DFT-r2SCAN predicts that the Sr-Sc-Pd compound SrSc2Pd3 in P4/mmm, tetragonal has an absorptive part of the interband relative permittivity at 0.5 eV of 41, an absorptive part of the interband relative permittivity at 0.75 eV of 24, an absorptive part of the interband relative permittivity at 1 eV of 25, an absorptive part of the interband relative permittivity at 1.25 eV of 21, an absorptive part of the interband relative permittivity at 1.5 eV of 14 and an absorptive part of the interband relative permittivity at 2 eV of 8.6.
DFT-r2SCAN gives ScZnGe2 (scandium zinc germanide) in I4/mmm, tetragonal an absorptive part of the interband relative permittivity at 0.5 eV of 74, an absorptive part of the interband relative permittivity at 0.75 eV of 55, an absorptive part of the interband relative permittivity at 1 eV of 42, an absorptive part of the interband relative permittivity at 1.25 eV of 29, an absorptive part of the interband relative permittivity at 1.5 eV of 26 and an absorptive part of the interband relative permittivity at 2 eV of 25.
DFT-r2SCAN predicts that Sr2Ag4InGe3 (strontium silver indium germanide) in P-4m2, tetragonal has an absorptive part of the interband relative permittivity at 3 eV of 9.1 and an absorptive part of the interband relative permittivity at 5 eV of 5.3.
DFT-r2SCAN gives the Ca-Pt-Al compound CaPtAl11 in C2/m, monoclinic an absorptive part of the interband relative permittivity at 0.5 eV of 163, an absorptive part of the interband relative permittivity at 0.75 eV of 105, an absorptive part of the interband relative permittivity at 1 eV of 76, an absorptive part of the interband relative permittivity at 1.25 eV of 57, an absorptive part of the interband relative permittivity at 1.5 eV of 44 and an absorptive part of the interband relative permittivity at 2 eV of 29.